DFT results

With GGA-PBEsol, we obtain for InGa6As5Sb2 (space group Imm2) (-2% biaxial strain in the (001) plane) an energy relative to the unstrained cell of 6.285 meV/atom and a mean in-plane stress, positive in tension of -2.057 GPa.
Calculations on B4PAs2Sb (space group R3m) (+1% biaxial strain in the (11-20) plane) with r²SCAN yield an energy relative to the unstrained cell of 3.045 meV/atom and a mean in-plane stress, positive in tension of 3.362 GPa.
With GGA-PBEsol, we obtain for ordered Sc₀.₇₅In₀.₂₅N (space group P4/mmm, No. 123) (+0.5% uniaxial strain along [001]) an energy relative to the unstrained cell of 0.249 meV/atom and a uniaxial stress, positive in tension of 1.437 GPa.
Calculations on reidite (ZrSiO₄) (+2.4% biaxial strain in the (001) plane) with GGA-PBEsol yield an energy relative to the unstrained cell of 16.36 meV/atom and a mean in-plane stress, positive in tension of 10.81 GPa.
With r²SCAN, we obtain for Cu₂BaO₂ (space group I4₁/amd, No. 141) (+6.75% shear strain between [001] and [100]) an energy relative to the unstrained cell of 4.412 meV/atom and a shear stress of 1.291 GPa.
With PBEsol+D3(BJ), we obtain for Mg2Hg3Se3Te2 (space group R3m) (+1.5% biaxial strain in the (0001) plane) an energy relative to the unstrained cell of 3.177 meV/atom and a mean in-plane stress, positive in tension of 1.157 GPa.
With r²SCAN, we obtain for ilmenite-type LiNbO3 (space group R-3) (+4.5% shear strain between [1-100] and [11-20]) an energy relative to the unstrained cell of 4.033 meV/atom and a shear stress of 2.560 GPa.
With optB88-vdW, we obtain for SnNiAuIn (space group P3m1, No. 156) (-0.75% biaxial strain in the (11-20) plane) (remark: doubtful) an energy relative to the unstrained cell of 0.838 meV/atom.
With GGA-PBEsol, we obtain for ordered HgS₀.₅Te₀.₅ (space group P4̄m2, No. 115) (+3% biaxial strain in the (001) plane) an energy relative to the unstrained cell of 6.445 meV/atom and a mean in-plane stress, positive in tension of 1.127 GPa.
Calculations on cubic MgO₂ (-0.5% biaxial strain in the (001) plane) with MACE-MPA-0 (machine-learned potential) yield an energy relative to the unstrained cell of 0.316 meV/atom and a mean in-plane stress, positive in tension of -1.041 GPa.
Calculations on zinc-blende BP (-3% biaxial strain in the (110) plane, other dimensions held) with PET-OMat-S (machine-learned potential) yield an energy relative to the unstrained cell of 28.45 meV/atom and a mean in-plane stress, positive in tension of -13.81 GPa.
Calculations on SrNiF6 (space group R-3m) (-1.5% biaxial strain in the (11-20) plane) with r²SCAN yield an energy relative to the unstrained cell of 2.311 meV/atom and a mean in-plane stress, positive in tension of -2.142 GPa.
Calculations on ZnK₂Cs₂P₂ (space group R3̄m, No. 166) (+1.5% biaxial strain in the (11-20) plane, other dimensions held) with GGA-PBEsol yield an energy relative to the unstrained cell of 1.922 meV/atom and a mean in-plane stress, positive in tension of 0.534 GPa.
Calculations on Hf₂CN₄ (space group P3̄m1, No. 164) (+1% uniaxial strain along [0001]) with r²SCAN yield an energy relative to the unstrained cell of 1.014 meV/atom and a uniaxial stress, positive in tension of 2.859 GPa.
With GGA-PBEsol, we obtain for RbHS (space group Cmcm, No. 63) (-1% biaxial strain in the (001) plane) an energy relative to the unstrained cell of 0.349 meV/atom and a mean in-plane stress, positive in tension of -0.228 GPa.
With r²SCAN+rVV10, we obtain for β-PbO (space group Pbcm, No. 57) (+0.5% biaxial strain in the (100) plane) an energy relative to the unstrained cell of 0.317 meV/atom and a mean in-plane stress, positive in tension of 0.537 GPa.
Calculations on ordered Mg₀.₅Cd₀.₅O (space group R3̄m, No. 166) (+1% biaxial strain in the (0001) plane) with GGA-PBEsol yield an energy relative to the unstrained cell of 1.702 meV/atom and a mean in-plane stress, positive in tension of 2.597 GPa.
With GFN1-xTB (tight binding), we obtain for rock-salt InN (-1.5% uniaxial strain along [110]) an energy relative to the unstrained cell of 1.471 meV/atom and a uniaxial stress, positive in tension of -2.370 GPa.
With EAM (force field), we obtain for PdPtFe₂ (space group P4/mmm, No. 123) (+1.6% biaxial strain in the (001) plane) an energy relative to the unstrained cell of 1.702 meV/atom and a mean in-plane stress, positive in tension of 1.032 GPa.
With r²SCAN, we obtain for MgZnS2 (space group P-4m2) (+2% biaxial strain in the (001) plane) an energy relative to the unstrained cell of 3.452 meV/atom and a mean in-plane stress, positive in tension of 1.326 GPa.
With BLYP, we obtain for LN-type SnZnO₃ (+3% biaxial strain in the (11-20) plane) an energy relative to the unstrained cell of 15.69 meV/atom and a mean in-plane stress, positive in tension of 6.802 GPa.
Calculations on PtS2 (space group R-3m) (-2.4% biaxial strain in the (0001) plane) with MACE-MPA-0+D3(BJ) (machine-learned potential) yield an energy relative to the unstrained cell of 13.15 meV/atom and a mean in-plane stress, positive in tension of -4.320 GPa.
With PET-MAD-S 1.6 (machine-learned potential), we obtain for ordered Ge₀.₅Si₃.₅C (space group R3m, No. 160) (-3% biaxial strain in the (0001) plane, other dimensions held) an energy relative to the unstrained cell of 22.42 meV/atom and a mean in-plane stress, positive in tension of -7.704 GPa.
Calculations on Al₂GaN₃ (space group I4̄m2, No. 119) (-1.5% uniaxial strain along [001]) with r²SCAN yield an energy relative to the unstrained cell of 1.434 meV/atom and a uniaxial stress, positive in tension of -2.674 GPa.
Calculations on ordered Mg₀.₄Cd₀.₄Zn₀.₂Te (space group R3m, No. 160) (+2.25% shear strain between [0001] and [1-100]) with GGA-PBEsol yield an energy relative to the unstrained cell of 0.599 meV/atom and a shear stress of 0.261 GPa.
Calculations on ordered In₀.₂Ga₀.₈P₀.₄As₀.₆ (space group R3m, No. 160) (+1.2% biaxial strain in the (0001) plane) with r²SCAN+rVV10+SOC yield an energy relative to the unstrained cell of 3.389 meV/atom and a mean in-plane stress, positive in tension of 1.964 GPa.
Calculations on B₆P₂AsSb₃ (space group P3m1, No. 156) (-2.4% biaxial strain in the (10-10) plane, other dimensions held) with DFT-LDA yield an energy relative to the unstrained cell of 19.66 meV/atom and a mean in-plane stress, positive in tension of -9.330 GPa.
With optB88-vdW, we obtain for NbSrNO₂ (space group P4mm, No. 99) (+3% shear strain between [100] and [001]) an energy relative to the unstrained cell of 2.755 meV/atom and a shear stress of 2.107 GPa.
With PET-OMat-S (machine-learned potential), we obtain for rock-salt MgSe (space group Fm3̄m, No. 225) (+1.2% uniaxial strain along [001]) an energy relative to the unstrained cell of 0.937 meV/atom and a uniaxial stress, positive in tension of 1.155 GPa.
With SCAN+rVV10, we obtain for AlBNP (space group Pmc2₁, No. 26) (+3% biaxial strain in the (100) plane) an energy relative to the unstrained cell of 22.60 meV/atom and a mean in-plane stress, positive in tension of 10.65 GPa.
With r²SCAN, we obtain for ordered In₀.₅Al₀.₅P (space group R3m, No. 160) (+3% biaxial strain in the (11-20) plane, other dimensions held) an energy relative to the unstrained cell of 23.06 meV/atom and a mean in-plane stress, positive in tension of 5.012 GPa.
Calculations on CsZnTlF4 (space group I4mm) (+1% uniaxial strain along [001]) with optB88-vdW yield an energy relative to the unstrained cell of 0.238 meV/atom and a uniaxial stress, positive in tension of 0.429 GPa.